Computed values

- amorphous InGaZnO4, In atom (neighbours O at 2.03, 2.09, 2.11, 2.22 and 2.26 Å; nearest metal Zn at 3.07 Å; 2.07 Å from the defect) at an O vacancy (charge +2; the missing O was bonded to 3 In; nearest metals In at 2.1 Å, In at 2.2 Å, In at 2.2 Å, Zn at 3.0 Å and In at 3.2 Å): r²SCAN (remark: such values missed their lab check, which had only other elements; a learned potential made the glass) ¹¹⁵In nuclear quadrupole coupling constant (C_Q) -213 MHz, asymmetry η_Q of the quadrupole coupling tensor 0.57